We ran DFT-r2SCAN on Mn2Pd6Pt in C2/m and found that its Mn 3d PDOS at EF (states/eV/Mn atom) is 0.18, its Pd 4d PDOS at EF (states/eV/Pd atom) is 0.88 and its Pt 5d PDOS at EF (states/eV/Pt atom) is 1.01.

We ran DFT-r2SCAN on MgMo2Si2 in P4/mbm and found that its nearest-neighbour spacing d(Si–Si) is 2.40 Å, its shortest Mo–Si bond length is 2.53 Å and its shortest Mg–Si bond length is 2.60 Å.